How well do first-principles methods describe P4S10 (P-1)?

Density
- calculated, r²SCAN+D4: 2.08 g/cm³
- calculated, r²SCAN+rVV10: 2.11 g/cm³
- experiment: 2.09 g/cm³ (290 K, triclinic)
- experiment: 2.08 g/cm³
- experiment: 2.03 g/cm³ (298 K)

Formation energy
- calculated, r²SCAN+rVV10: -0.21 eV/atom
- calculated, r²SCAN+D4: -0.213 eV/atom
- experiment: -186 kJ/mol for P2S5, or -0.275 eV/atom (formation enthalpy)
- experiment: -308.9 kJ/mol, or -0.2287 eV/atom (formation enthalpy, 298 K)